First-principles data

| Compound | Space group | System | Method | Remark | Result |
|---|---|---|---|---|---|
| Al_Nb in NbSi2(10-12) (Si-terminated, site depth 3.3 Å) | - | - | rev-vdW-DF2 | this method missed its lab check on pure metals | substitution energy of Al for Nb relative to bulk Al and bulk Nb 2.62 eV; energy of the impurity at this site relative to the same kind of site 4.1 Å deep (negative means more stable here) -0.42 eV |
| an isolated pair of neutral H and I atoms | - | lowest electronic state found, relative to the separate atoms | scalar-relativistic ωB97M-V | not checked against measurements | interaction energy at a separation of 0.6 Å 75.21 eV; interaction energy at a separation of 0.7 Å 45.58 eV; interaction energy at a separation of 0.8 Å 27.10 eV; interaction energy at a separation of 0.9 Å 15.27 eV; interaction energy at a separation of 1 Å 7.706 eV; interaction energy at a separation of 1.1 Å 2.923 eV |
| α-quartz SiO2 | - | V(O)-C(Si), charge +1, spin 1/2, about C1 symmetry, nucleus: O with 2 Si at 1.62 Å, 1.62 Å from the atom with the most spin, the lower in isotropic coupling's size of 2 such | r²SCAN on HSE06 geometries | this charge is never the stable one | CQ(¹⁷O) -5.24 MHz; Voronoi atomic spin population ρ 0.053 electrons |
| tetragonal P42/nmc ZrO2 with Al substituting 6.25% of the cation sites and charge-compensating vacancies on 1.56% of the O sites | - | clamped to the polar phase's (111) plane at -2% biaxial strain, in its own lowest orientation, one quasi-random Zr30Al2O63 cell | PBEsol | the same calculation in r2SCAN+rVV10 missed its lab check | energy relative to the antipolar Pbca film -22.4 meV per formula unit |
| oxygen vacancy near the a-SiO2/a-InGaZnO4 interface (model 2) | - | 1.3 Å into the amorphous InGaZnO4 from interface 2, total charge +1, reaction: H in the O vacancy → the vacancy + H on a nearby anion | HISS | one path at one site in one model; the products have a lower arrangement; not checked against measurements | reverse reaction barrier 0.54 eV; reaction energy, ΔE 0.61 eV |
| Si(110) with each topmost Si atom capped by a single H | - | band of the antisymmetric Si-C stretch of CH3 bonded to Si (mixed with the rock of CH3 bonded to Si; one mode per cell) at the reacting site after the step Si-H* + SiMe3(NMe2) → Si-SiMe3* + HNMe2, 1.3 nm² cell | rev-vdW-DF2 | the product may have lower forms | mean length of the bonds involved in the stretch 1.887 Å |
| Al in place of one Pd atom in the top plane of the Pd(100) surface | - | - | rev-vdW-DF2 | - | z(Al) − z(top atoms of clean surface) -0.21 Å; off-site displacement of Al 0.21 Å; nearest-neighbor Al–Pd distance 2.60 Å; Bader charge of the aluminum atom 1.60 e; maximum displacement of the host atoms 0.12 Å |
| Ru | P63/mmc | freestanding NW (wire axis ∥ [10-10], D = 0.61 nm), 10 atoms per repeat | r²SCAN | magnetic here, unlike the bulk, perhaps spuriously | mean change in bond length after relaxation, relative to the as-cut structure -3.8 %; maximum internuclear distance across the wire 5.4 Å |
| neutral complex [Sn(SO4)(H2O)3] in water | - | distorted seesaw, singlet, ligand bound by 1 sulfuryl O; ligand, in any protonation state: sulfate | B3LYP-D4/C-PCM with no outer waters | - | O–H bond length of the H with the most positive partial charge 0.973 Å; zero-point energy 237.8 kJ mol⁻¹; coordination number of the Sn center 4 |
| InGaZnO4 | P2/m | V(Ga)-Hf(In), Ga and Zn ordered in rows, charge -2, on the In site with 6 O at 2.15 to 2.21 Å, atom: O with 1 Ga at 1.80 Å and 2 Zn at 1.88 to 2.01 Å, 2.2 Å from the defect | r²SCAN ΔSCF | such values missed their lab check | O 1s core-level shift relative to the same site in the perfect crystal -1.83 eV; O 1s core-level binding energy shift relative to the average over O sites in the perfect crystal -1.57 eV; O 1s initial-state CLS vs. the equivalent site in defect-free bulk -1.87 eV; final-state contribution to the O 1s core-level shift relative to the same site in the perfect crystal 0.04 eV |
| a 4-layer stack of WSe2 in AbA CaC AcA CbC stacking | - | sites lettered from the bottom, anions in capitals | r²SCAN+rVV10 | not checked against measurements | energy of the valence band top at the Gamma point measured from the vacuum level above -5.125 eV; layer-projected weight of the valence band maximum (VBM) on layer 1 from the bottom 12 %; layer-projected weight of the valence band maximum (VBM) on layer 2 from the bottom 38 %; layer-projected weight of the valence band maximum (VBM) on layer 3 from the bottom 38 %; layer-projected weight of the valence band maximum (VBM) on layer 4 from the bottom 12 %; conduction-band minimum (CBM) located 0.53 of the way from Γ to K, measured from the upper-surface vacuum level -3.850 eV |
| a-In–Ga–Zn–O with cation ratio In:Ga:Zn = 2:1:3 | - | O atom (bonded to 2 In and 1 Zn; to 2 In and 2 Zn without the defect; 2.38 Å from the defect) at an O vacancy holding one H (charge +1; as H on metal; the missing O was bonded to 1 In, 2 Ga and 1 Zn; nearest metals Ga at 1.8 Å, Zn at 2.0 Å, Ga at 2.3 Å, In at 2.6 Å and In at 3.3 Å) | HSE06 on r²SCAN geometries | such values missed their lab check; a learned potential made the glass | C_Q(¹⁷O) 3.74 MHz |